First-principles data

VPO4 in P63mc was studied in r2SCAN+U, where its average Bader volume of V equals 10.0 Å3, its average Bader volume of P equals 2.7 Å3 and its average Bader volume of O equals 18.7 Å3.

Within r2SCAN meta-GGA, Ti₃NbAl₃ in P6₃/m is found to have an interband ε2 at 0.5 eV of 62, an interband ε2 at 0.75 eV of 38, an interband ε2 at 1 eV of 31, an interband ε2 at 1.25 eV of 30, an interband ε2 at 1.5 eV of 29 and an interband ε2 at 2 eV of 23.

Na₃LiP₂O₇ in C222₁ was studied in r2SCAN meta-GGA, where its bulk modulus K equals 54 GPa.

SrAg₂Ga₆ in Immm was studied in r2SCAN meta-GGA, where its ε1 at 633 nm equals -2.0 and its ε2 at 633 nm equals 32.